ordered InAl0.5Ga0.5BN3 (#1), at 1.5 GPa
functional: HISS+SOC
calculated band gap: 3.5 eV

ordered Hf0.25Ti0.75GaSb (#107)
functional: vdW-DF-cx
remark: doubtful: it includes the strain energy of another functional's geometry
formation energy: -0.4 eV/atom

BaGa2O4 (#88)
functional: HSE
volume: 14 Å³/atom

Zn2As3Br (#15)
functional: N12-SX
calculated smallest direct gap: 2.394 eV